Computed values

| Crystal | Symmetry | Case | Theory | Remark | Result |
|---|---|---|---|---|---|
| cubic VCo3 | Pm-3m | point defect Pt_Co, 1 out of 24 | GGA-PBEsol | - | substitution energy E_sub -0.31 eV |
| tetragonal BaIn4Ge2(001) surface | P42/mnm | 4.5 Å thick film | GGA-PBEsol | - | surface energy per unit area 0.57 J/m2 |
| monoclinic CsAsH2 | Cm | neutral point defect V_As, 48 atoms/cell | TPSSh | - | max. atomic spin moment ms 0.015 μB |
| LaPd4Al | Cmmm | Ba substituting for La, 1 in 6 | r²SCAN | - | cell parameter a 5.690 Å; lattice parameter b 8.757 Å; cell length c 4.415 Å; average nearest-neighbor distance at the 18-coordinate dopant site 3.396 Å; relative change in mean atomic volume 0.903 % |
| MgCN2 | R-3m | - | mTASK | - | calculated width of the largest electronic gap close to EF 5.682 eV; calculated E_LUMO − E_HOMO 5.682 eV |
| tetragonal TaCuPt6 | P4/mmm | - | BEEF-vdW | - | D(E) averaged from about 0.4 eV below to about 0.4 eV above EF 0.705 states/eV per atom |
| orthorhombic TlCdBr3(010) surface | Pnma | 4.1 Å thick film | HSE06 | - | ionization potential 7.29 eV |
| orthorhombic Y2Ir4RhB4 | Fmmm | - | MS-B86bl | - | D(E) averaged from about 0.4 eV below to about 0.4 eV above EF 0.260 states/eV per atom |
| rhombohedral CsCaI3 | R-3c | - | GGA-PBEsol | without LO-TO splitting | maximum zone-center phonon frequency (no LO-TO splitting) 187 cm⁻¹ |
| hexagonal Hf4InGeN2 | P-6m2 | neutral point defect V_In, 32 atoms/cell | r²SCAN | - | average outward displacement of the defect's nearest neighbors -0.016 Å; maximum host-atom displacement 0.086 Å |
| orthorhombic Mg2CdSe2Te(100) surface | Cmc21 | 6.5 Å thick film | HSE06 | - | average distance from each atom to its closest neighbor 2.561 Å; separation of the film's two opposite outermost atomic planes 4.768 Å; separation of the closest pair of atoms 2.486 Å |
| CaRh4P3 | P4/mmm | neutral Rh vacancy, 32-atom cell | optB88-vdW | - | D(E) averaged from about 0.4 eV below to about 0.4 eV above EF 0.392 states/eV per atom |